Simulation summary

ωB97M-V with measured sublimation enthalpies predicts that the reaction MoCp(CO)2(NO)(g) + 5 H2O2(g) → Mo(s) + 6 CO2(g) + CO(g) + 15/2 H2(g) + 1/2 N2(g) (remark: this method missed its lab check) has a heat of reaction at 298 K (ΔH) of -16.64 eV.

CCSD(T) with measured sublimation enthalpies and rev-vdW-DF2's formation energy of the solid predicts that the reaction Ni(dmap)2(g) + SiHCl3(g) + H2(g) → NiSi(s) + CH3N(CH3)CH2C(CH3)O(g) + CH3CHCH2(g) + CH3NCH2(g) + 3 HCl(g) + H2O(g) (dmap: 1-dimethylamino-2-propoxide) has a heat of reaction at 298 K (ΔH) of 2.91 eV.

CCSD(T) with measured sublimation enthalpies and rev-vdW-DF2's formation energy of the solid gives the reaction NbBr5(g) + 13/2 SiH3Cl(g) → NbSi2(s) + 5/4 SiBr4(g) + 13/4 SiH2Cl2(g) + 13/2 H2(g) a heat of reaction at 298 K (ΔH) of -3.47 eV.

ωB97M-V with measured sublimation enthalpies and rev-vdW-DF2's formation energy of the solid gives the reaction 3 Al(N(CH3)2)3(g) + Sc(N(CH3)2)3(g) → Al3Sc(s) + 12 CH3NCH2(g) + 6 H2(g) (remark: this method missed its lab check) a heat of reaction at 298 K (ΔH) of 14.85 eV.

ωB97M-V with measured sublimation enthalpies and rev-vdW-DF2's formation energy of the solid gives the reaction Ni(iPr-dad)2(g) + 4 SiH3Cl(g) → NiSi2(s) + 4 CH3C(CH2)NH2(g) + 2 SiCl2(g) + 2 C2H4(g) + 4 H2(g) (iPr-dad: 1,4-diisopropyl-1,4-diazabutadiene) (remark: this method missed its lab check) a heat of reaction at 298 K (ΔH) of 2.48 eV.

ωB97M(2) with measured sublimation enthalpies gives Ru(PF3)5(g) + 15 H2(g) → Ru(s) + 5 PH3(g) + 15 HF(g) (remark: the same calculation in ωB97M-V missed its lab check) a heat of reaction at 298 K (ΔH) of 9.89 eV.

ωB97M(2) with measured sublimation enthalpies gives the reaction RhCp(CO)2(g) + 12 H2O(g) → Rh(s) + 7 CO2(g) + 29/2 H2(g) (remark: the same calculation in ωB97M-V missed its lab check) a heat of reaction at 298 K (ΔH) of 3.31 eV.

ωB97M(2) with measured sublimation enthalpies and rev-vdW-DF2's formation energy of the solid predicts that the reaction Mo(PF3)6(g) + Si2Cl6(g) + 3 H2(g) → MoSi2(s) + 6 PF3(g) + 6 HCl(g) (remark: the same calculation in ωB97M-V missed its lab check) has a heat of reaction at 298 K (ΔH) of 5.78 eV.